HSE06 predicts that trirutile VTa2O6 has a calculated minimum direct energy gap of 1.49 eV.
AMSET without the carriers' screening of phonons (r2SCAN's bands fitted to HSE06's, with spin-orbit coupling) predicts that MgYBa2Sb3 [P6_3/mmc] (temperature: 600, bands: hse06, carriers: electrons, doping: 19) has a thermoelectric power from AMSET for 10¹⁹ electrons/cm³ at 600 K of -325 uV/K, an AMSET-calculated power factor (PF) at 600 K, maximised over electron concentration of 12.6 μW/(cm K²), a peak n-type thermoelectric power factor S²σ at 600 K along the most favorable axis, from AMSET of 18.1 μW/(cm K²), an AMSET peak σS² along the most favourable axis divided by σS² along the least favourable axis at equal n-type doping and 600 K of 12.5 and a maximum figure of merit zT under electron doping at 600 K using an assumed lattice thermal conductivity of 0.54.
perturbation theory (r2SCAN) gives In4Se5 [C2] (temperature: 600, bands: hse06, carriers: electrons, doping: 19) an ion-clamped dielectric constant passed to AMSET of 7.9.
Measurements on NbKO3 (Amm2) find an electronic permittivity of 4.69. r2SCAN predicts that NbKO3 [Cc] has an ε∞ of 4.35, a lowest optical phonon frequency at Γ of 63 cm-1, a max. Gamma-point phonon frequency (incl. LO/TO splitting) of 857 cm-1 and a mean polar phonon frequency of 114 cm-1.
r2SCAN+rVV10 with independent particles and HSE06's gap, at long wavelengths gives Nb3Al5O12 [Cmcm] a zero-frequency birefringence at the independent-particle level of 0.663 and an independent-particle refractive index in the long-wavelength limit of 2.43.
r2SCAN predicts that delafossite ScCuO2 [R-3m] has a shear modulus of 49 GPa and an elastic modulus of 133 GPa.
r2SCAN's bands fitted to HSE06's (with spin-orbit coupling) predicts that WInO4 [C2/m] (temperature: 600, bands: hse06, carriers: holes, doping: 19) has a band gap used in the calculation (HSE06 with spin-orbit coupling) of 1.80 eV.
HSE06 predicts that ZnCd2HgSb4 [Pc] has a calculated Eg of 0.28 eV.